Simulation summary

[RPBE on r²SCAN+rVV10 geometries] ferroelectric o-phase (Pca21) Hf0.5Zr0.5O2 (001) layer between two grounded Cr (110) contacts, 8 cation planes thick, ordered alloy, bcc Cr strained to fit the film, abrupt single-domain model, polarization counted from cubic fluorite, polarized from bottom to top, with one O moved from the film's outermost layer into the electrode at the bottom interface, one per 79 Å², neutral cell (remark: the same calculation in r2SCAN+rVV10 missed its lab check; the electrode is strained by up to 5.4%): reaction energy for oxygen transfer from the film into the electrode = 2.99 eV